We ran GGA-PBEsol on LaGe2TaO6 (space group P4/mmm) and found that its density is 6.085 g/cm³, its mean distance to the nearest neighbour is 2.215 Å, its lattice constant a is 4.237 Å, its lattice constant c is 8.528 Å and its mean distance from the La site to its 6 nearest neighbours is 2.197 Å.
We ran GGA-PBE on TiZr2Ge (space group R-3m) (remark: not the ground state) and found that its density is 6.535 g/cm³, its mean distance to the nearest neighbour is 2.920 Å, its lattice constant a is 4.771 Å, its lattice constant c is 11.72 Å and its mean distance from the Ge site to its 8 nearest neighbours is 2.924 Å.